First-principles data

When orthorhombic KNN (KNaNb2O6) in #38 is calculated with rSCAN (remark: doubtful: it includes the strain energy of another functional's geometry), the E_form is -2.78 eV atom⁻¹.
When monoclinic IrNi8Ta2 in #12 is calculated with DFT (PBEsol), the E_form is -0.27 eV atom⁻¹.
We ran DFT (PBEsol) on rhombohedral Al2Ga5P4Sb3 in #160 and found that its E_form is -0.20 eV atom⁻¹.
We ran DFT (r2SCAN) on tetragonal ordered HgSe0.5S0.5 in #115 (remark: doubtful) and found that its E_form is -0.21 eV atom⁻¹.
When orthorhombic Cu3InS4Sr in #40 is calculated with DFT (PBEsol), the E_form is -0.76 eV atom⁻¹.
We ran DFT (r2SCAN) on tetragonal Ir2Si2U in #129 (remark: not the ground state; doubtful: the cell isn't fully relaxed) and found that its E_form is -0.95 eV atom⁻¹.
We ran TPSS on trigonal Hf2N4Zr3 in #164 and found that its E_form is -1.67 eV atom⁻¹.
When tetragonal Pd2RuV in #123 is calculated with TM, the E_form is -0.13 eV atom⁻¹.
When tetragonal PZT 50/50 (Pb2ZrTiO6) in #123 is calculated with MACE-MPA-0 (machine-learned potential), the E_form is -2.47 eV atom⁻¹.
When orthorhombic B4Fe2Nb in #71 is calculated with SevenNet-0 (machine-learned potential), the E_form is -0.52 eV atom⁻¹.
We ran DFT (r2SCAN) on W4SiC in P4/mcc and found that its E_form is 0.14 eV atom⁻¹.
We ran MACE-MPA-0 (machine-learned potential) on cubic CoFe2Si in #225 and found that its E_form is -0.21 eV atom⁻¹.